Computed values

DFT (r2SCAN) run on B diffusion along the coincidence interface of Ru(0001) with Ta-terminated WC-type TaN(0001), matched at 16:13 surface cells, rotated by 13.9°, TaN strained by 2.2% and 2.2% (remark: this method missed its lab check; an idealized interface) finished: segregation energy referenced to the solute's lowest-energy site in bulk Ru (negative values favor segregation) = -1.74 eV
ωB97X-D3(BJ) run on the reactant complex of the gas-phase silylation ScCl3 + Si2Cl6 → Sc(SiCl3)Cl2 + SiCl4, singlet finished: Si-Cl bond distance (bond that forms during the reaction) = 3.53 Å, silicon-chlorine bond order from Mayer analysis for the bond that the reaction forms = 0.04